Simulation summary

RPBE//rev-vdW-DF2 run on CH3C(CH2)N(ads) → CH3C(CH)N(ads) + H(ads) on Si-terminated Mo3Si(110) (remark: not checked against measurements) finished: reaction energy E_rxn, non-interacting separate adsorbates = 0.23 eV
HSE06-D3(BJ)//r2SCAN+rVV10 run on fluorinated α-phase Al2O3(0001) with 15.3 F per square nanometre, reaction Al* + F* + H2O(g) → Al(OH)* + HF(g) at a top Al atom (originally bonded to 3 O and 3 F), 1.37 nm² cell (remark: not checked against measurements) finished: reaction energy of the ligand's uptake = 0.22 eV
PBEsol ΔSCF on r2SCAN+rVV10 geometries run on hydroxyl-covered monoclinic ZrO2(-111) with a bridging OH density of 4.5 × 10¹⁴ cm⁻², surface Zr atom (bonded to 6 O, and to N of the adsorbate; 1.2 Å below the adsorbate-free surface's top heavy atom) beside the adsorbed product of the step (O)2Zr(NMe2)2* + H2O → (O)2Zr(NMe2)(OH)* + HNMe2 (earlier: Zr(NMe2)4 binds at O-H and loses NMe2 as HNMe2, then the grafted group loses NMe2 as HNMe2 to another O-H), coverage 0.75 per nm² (remark: its lab check passed, but had no case like this; its calibration, in a metal, may not carry over; the product may have lower forms; less sure for a transition metal in a compound) finished: binding energy Eb of the zirconium 3d5/2 level with respect to the vacuum level of the surface without adsorbates (calibrated to one measured line) = 185.80 eV
RPBE run on fcc Ni, substitutional Li (remark: this method missed its lab check) finished: one third of the trace of the isotropic elastic dipole tensor, Tr(P)/3 (positive if the defect expands the lattice) = 0.1 eV
RPBE run on H2Se on clean TiN(100), coverage 0.86 per nm², intact (remark: the same calculation in r2SCAN+rVV10 missed its lab check; the program warned about an electronic state) finished: E_ads (negative for stable adsorption) = -0.07 eV
HSE06 on r2SCAN+rVV10 geometries run on Li on the Zn site at the 180° domain boundary on the (11-20) plane in wurtzite ZnO, the armchair inversion boundary, charge -1, one defect per 116 Å² of wall (remark: not checked against measurements; uncorrected for its images' field, which can attract the wall) finished: E_bind (defect–wall, positive when attractive) = 0.025 eV, abs(ΔE) between the two domains = 0.001 eV
HSE06 on r2SCAN geometries run on amorphous In-Ga oxide (In:Ga = 1:2), O atom (bonded to 2 In and 1 Ga; 3.11 Å from the defect) at an O vacancy (charge 0; the missing O was bonded to 1 In and 2 Ga; nearest metals Ga at 1.4 Å, Ga at 2.0 Å, In at 2.1 Å, Ga at 3.4 Å and Ga at 3.4 Å) (remark: such values missed their lab check; a learned potential made the glass) finished: C_Q(¹⁷O) = 5.61 MHz
harmonic transition-state theory on RPBE//rev-vdW-DF2 run on surface reaction Si2H6_ads → SiH3SiH2_ads + H_ads on Ru(0001) with 11.8 × 10¹⁴ cm⁻² of preadsorbed O, 1.02 nm² cell (remark: any barrier to entering the layer is left out) finished: log10 of the reactive uptake coefficient at 300 °C, excluding site blocking by the layer = -8.9
scalar-relativistic r2SCAN run on isolated neutral Cd–Ta atom pair, lowest electronic state found finished: E(HOMO) at a distance of 0.4 Å = -4.89 eV, E(HOMO) at a distance of 0.45 Å = -4.22 eV, E(HOMO) at a distance of 0.5 Å = -3.73 eV, E(HOMO) at a distance of 0.6 Å = -4.06 eV, E(HOMO) at a distance of 0.7 Å = -4.22 eV, E(HOMO) at a distance of 0.8 Å = -3.77 eV
HSE06 ΔSCF on r2SCAN+rVV10 geometries run on bare β-Si3N4(0001), Cl atom (bonded to Si of the surface) of reacted AlMe2Cl (split into Al (on N), 2 × CH3 (on Si) and Cl (on Si)), coverage 0.67 per nm² (remark: its lab check passed, but had no case like this; the surface is metastable, as it has a lower form; other products may be lower) finished: binding energy Eb of the chlorine 2p3/2 level with respect to the vacuum level of the surface without adsorbates (calibrated to one measured line) = 205.05 eV
HSE06 hybrid DFT run on monoclinic HfO2 [P21/c], F on O's site next to Si on Hf's site, in its lowest form at each charge (remark: the supercell may bias an open shell's anisotropy; not checked against measurements) finished: ε(+1/0) − E_VBM at ΔV/V = -1.5% (hydrostatic) = 4.824 eV, defect level E(+1/0) − Ev, uniaxially stressed along [100] to -1% strain = 4.813 eV
B2GP-PLYP-D3(BJ)//ωB97X-D3(BJ) run on gaseous Si(NC4H8)⁻, triplet, anion of: (pyrrolidino)silicon (remark: the singlet is spin-contaminated, so the true gap may differ much; a ground state's spin is unsure) finished: Eel(S = 0) − Eel(S = 1) = 0.12 eV
r2SCAN + SOC + Boltzmann transport with a constant mean free path run on tetragonal ZrPd2 [I4/mmm], r2SCAN structure (remark: not checked against measurements; the lattice has imaginary phonons at 295 K in one or more functionals) finished: three-axis average of the transverse orbital MR at a field-mean free path product of 100 T nm = 1.0 %, three-axis average of the transverse orbital MR at a field-mean free path product of 1000 T nm = 34 %, orbital magnetoresistance with field parallel to current (average of three axes, B times mean free path = 100 T nm) = 0.38 %, orbital magnetoresistance with field parallel to current (average of three axes, B times mean free path = 1000 T nm) = 16 %
r2SCAN ΔSCF run on amorphous In-Zn oxide (In:Zn = 1:5), Zn atom (with a share of the trapped electrons; neighbours O at 1.95, 1.99 and 2.02 Å; nearest metal Zn at 2.44 Å; 3.89 Å from the defect) at an O vacancy holding one H (charge -1; as H on metal; the missing O was bonded to 4 Zn; nearest metals Zn at 1.8 Å, Zn at 1.9 Å, Zn at 2.1 Å, Zn at 2.7 Å and Zn at 3.1 Å) (remark: not checked against measurements; a learned potential made the glass; it may ionize in a larger cell; metals trap two of the electrons, and in HSE06 such forms are almost never as stable as charge +1; without the cell's charged background, about 0.2 eV higher per unit of positive charge) finished: Zn 2p binding energy relative to the average for zinc in the defect-free film = -0.07 eV
PBE0-D3(BJ)//ωB97X-D3(BJ) run on gaseous RhMe2, name: dimethylrhodium (remark: not checked against measurements; a ground state's spin is unsure) finished: adiabatic ionisation energy = 7.90 eV
optB88-vdW//rev-vdW-DF2 run on dissociation of Mo(NH3)(CO)2* into Mo(NH3)(CO)* and CO* on Mo/N-terminated β-Mo2N(001) (remark: this method puts whole depositions too far uphill; the surface itself rearranges) finished: reaction energy E_rxn, non-interacting separate adsorbates = 0.78 eV
ωB97X-D3(BJ) run on saddle point of the gas-phase MoOF4 + Si(OH)(OSiH3)3 → MoO(OH)F3 + SiF(OSiH3)3 reaction, singlet path; second reactant: a molecular model of a lone silanol; surface modeled: silica finished: Mo-F distance (breaking bond) = 2.21 angstrom, bond order (Mayer) of the Mo–F bond undergoing cleavage = 0.27, Si-O distance (breaking bond) = 1.89 angstrom, bond order (Mayer) of the Si–O bond undergoing cleavage = 0.62, forming Mo–O bond length = 1.99 angstrom, Mayer bond order of the forming Mo-O bond = 0.60
r2SCAN meta-GGA run on hexagonal YPdIn [P-62m], r2SCAN structure finished: ballistic conductance per unit area across the (0001) plane = 0.592 ×10¹⁵ S/m², ballistic conductance per unit area across the (10-10) plane = 0.341 ×10¹⁵ S/m², ballistic conductance per unit area across the (11-20) plane = 0.343 ×10¹⁵ S/m², ballistic conductance per unit area across the (10-11) plane = 0.585 ×10¹⁵ S/m²
PBEsol on r2SCAN+rVV10 geometries run on shorted metal-ferroelectric-metal structure of Pca2_1 ZrO2(111) with Mo-terminated MoN(0001) as top and bottom electrodes, 6 cation planes thick, NiAs-type MoN strained to fit the film, abrupt single-domain model, polarization counted from cubic fluorite (remark: the same calculation in r2SCAN+rVV10 missed its lab check; includes any change in the interface's bonding) finished: ferroelectric modulation of the electron barrier height (polarisation away from minus towards the electrode) = 0.19 eV
r2SCAN meta-GGA run on cubic CoSi2 [Fm-3m], unsupported (110) film with a thickness of 0.75 nm, made, 4 atomic layers, with 5 Cl atoms/nm² adsorbed in an ordered layer on the top face (remark: not checked against measurements) finished: adsorption energy per Cl atom relative to ½ Cl2 (negative = bound, no ZPE) = -1.98 eV
ωB97X-D3(BJ) run on gaseous VOF⁻, quartet, anion of: fluorooxovanadium finished: Hirshfeld charge q(V) = -0.05 e, Hirshfeld charge q(O) = -0.56 e, Hirshfeld charge q(F) = -0.40 e, V Hirshfeld spin population = 3.06, O Hirshfeld spin population = -0.08, F Hirshfeld spin population = 0.02
r2SCAN+rVV10//rev-vdW-DF2 run on reaction AlCpCl2* → AlCl2* + (Cp)* on Al/Rh-terminated RhAl(110) (remark: this method puts whole depositions too far uphill) finished: reaction energy E_rxn, non-interacting separate adsorbates = 0.24 eV
rev-vdW-DF2//r2SCAN+rVV10 run on amorphous SiO2 with 4.1 OH per nm², reaction [C8H11O2Si]* + Ru(tmm)(CO)3 → [C8H11O2Si]Ru(tmm)(CO)2* + CO (Ru(tmm)(CO)3 = tricarbonyl(trimethylenemethane)ruthenium) at a full inhibitor layer of trimethoxy(phenyl)silane (bound by SiPh(OMe)3 + H* → SiC8H11O2* + CH4O; 2.1 per nm²), less one molecule per cell,, 1.45 nm² cell (remark: not checked against measurements; an unconfirmed saddle; one patch of a glass that a learned potential made; the reference layer relaxed to a lower form; the slab has a lower form) finished: ETS relative to the separated reactants = 1.68 eV, energy barrier with respect to the adsorbed state = 2.36 eV
r2SCAN-D4//ωB97X-D3(BJ) run on the reactant complex of the gas-phase abstraction Al(CH3)2Cl + SiCl3 → Al(CH3)2 + SiCl4, doublet (remark: not checked against measurements) finished: enthalpy minus the summed enthalpies of the isolated reactants, all at 298 K = -33.6 kJ/mol